Simulation summary

MoO<sub>2</sub>Br<sub>2</sub> adsorbed on Mo(321) with an B precoverage of 16.2 nm⁻² (supercell area of 1.11 nm²) was studied in optB88-vdW//rev-vdW-DF2 (remark: the same calculation in rev-vdW-DF2 missed its lab check on clean surfaces; it may split as it lands; the search may have missed a lower arrangement of the layer), where its adsorption energy (negative if bound) equals -3.51 eV.

Within RPBE//rev-vdW-DF2, Al(CH3CH(CH2)CH3)3 adsorbed on Al-terminated θ-CuAl2(001) precovered with 7.1 Cl per nm² (supercell area of 1.83 nm²) (remark: the same calculation in rev-vdW-DF2 missed its lab check on clean surfaces; the surface itself rearranges; it may split as it lands) is found to have an adsorption energy (negative if bound) of 0.58 eV.

Al(C2H5)3 adsorbed on Al-terminated γ-TiAl(110) precovered with 8.8 CH3 per nm² (supercell area of 1.37 nm²) was studied in rev-vdW-DF2 (remark: this method missed its lab check on clean surfaces; the surface itself rearranges; the layer has a lower arrangement that the search missed; the search may have missed a lower arrangement of the layer; may include a further rebuilding of the surface; the layer is metastable), where its adsorption energy (negative if bound) equals -0.86 eV.

trisilylamine adsorbed on hydroxylated monoclinic HfO2(001), with 7.6 bridging OH per nm² (adsorbed without dissociation, 0.95/nm²) was studied in r²SCAN+rVV10 (remark: not checked against measurements), where its adsorption energy (negative if bound) equals -1.01 eV.

Ir(acac)(CO)<sub>2</sub>(ads) on Ir(100) (acac: acetylacetonate) was studied in rev-vdW-DF2 (remark: this method missed its lab check), where its adsorption energy (negative if bound) equals -3.47 eV and its formation energy (against Ir(s), CH4(g), H2O(g) and H2(g)) equals 6.27 eV.

Within rev-vdW-DF2, Al(CH3)3 adsorbed on Al-terminated RuAl(100) precovered with 1.9 chd per nm² (1.61 nm² cell, chd: 1,3-cyclohexadiene) (remark: this method missed its lab check on clean surfaces) is found to have an adsorption energy (negative if bound) of -1.54 eV.

Within r²SCAN+rVV10//rev-vdW-DF2, a SiBr<sub>3</sub>I surface species on C54-TiSi<sub>2</sub>(131) with Si and Ti in the outermost layer (axis lengths a < b < c) (remark: the same calculation in rev-vdW-DF2 missed its lab check; an adsorbate has partly split; some starts fell apart, so it may be short-lived) is found to have an adsorption energy (negative if bound) of -2.40 eV and a formation energy (against HBr(g), SiH4(g), HI(g) and H2(g)) of -5.42 eV.

Within RPBE//rev-vdW-DF2, CH3CH2OH adsorbed on Ru(0001) precovered with 1.9 chd per nm² (1.59 nm² cell, chd: 1,3-cyclohexadiene) (remark: the same calculation in rev-vdW-DF2 missed its lab check on clean surfaces) is found to have an adsorption energy (negative if bound) of 0.24 eV.

Within r²SCAN+rVV10//rev-vdW-DF2, SiH<sub>2</sub>I<sub>2</sub> on CH<sub>2</sub>CHCH<sub>2</sub>-precovered (2.9 nm⁻²) Ni-terminated δ-Ni<sub>2</sub>Si(100), b<a<c (supercell area of 1.05 nm²) (remark: the same calculation in rev-vdW-DF2 missed its lab check on clean surfaces; the layer rearranges into a higher form than its reference, and a lower one may exist; it may split as it lands) is found to have an adsorption energy (negative if bound) of -1.64 eV.

Within HSE06-D3//r²SCAN+rVV10, GaMe3 adsorbed on α-cristobalite SiO2(101) with 4.9 OCH3 per nm² (adsorbed without dissociation, 0.61/nm²) (remark: not checked against measurements; at best metastable, as a reacted form is lower in r2SCAN+rVV10) is found to have an adsorption energy (negative if bound) of -0.67 eV.

Within RPBE//rev-vdW-DF2, BF<sub>3</sub>* on Rh(100) (remark: the same calculation in rev-vdW-DF2 missed its lab check) is found to have an adsorption energy (negative if bound) of 0.10 eV and a formation energy (against HF(g), BH3(g) and H2(g)) of -3.70 eV.

ZrCp(NMe2)3 adsorbed on bare wurtzite ZnO(10-10) (adsorbed without dissociation, 0.54/nm²) was studied in ωB97M-V//r²SCAN+rVV10 (remark: not checked against measurements; partly dissociated, with a bond stretched by over 18%), where its adsorption energy (negative if bound) equals -3.31 eV.

the Ni(CO)<sub>4</sub>/NiAl(110) adsorption system (Al/Ni-terminated, 5.3 CH<sub>3</sub>/nm² preadsorbed) (supercell area of 0.94 nm²) was studied in r²SCAN+rVV10//rev-vdW-DF2 (remark: the same calculation in rev-vdW-DF2 missed its lab check on clean surfaces), where its adsorption energy (negative if bound) equals -2.02 eV and its change in adsorption energy from the clean surface (positive if weaker) equals 0.10 eV.